Simulation summary

At the r2SCAN+rVV10 level, a (105)-oriented surface of Hg3Zn3Se4S2 (I-42d, No. 122) (remark: perhaps lowered by a distortion) shows a surface formation energy of 0.52 J/m².
According to HSE, La3Ga3Mo2O12 (P1) has a calculated smallest direct band-gap energy Eg,dir of 1.54 eV and a calculated Eg^SOC of 1.30 eV.